{"formula": "free-standing HfO2 slab (parent phase: polar orthorhombic Pca21, orientation: (111), cation layers: 6)", "case": "polar axis c, with 1 × (OH⁻ added on the positive face and H⁺ added on the negative face), doped with 1 Ti for Hf per 45 Å² cell, dopants in the outermost cation layer at the polarization's negative face", "xc": "LDA on r2SCAN+rVV10 geometries", "remark": "the same calculation in r2SCAN+rVV10 missed its lab check", "segregation energy, E(Ti at this site) − E(Ti at film center) [eV per Ti]": -0.236}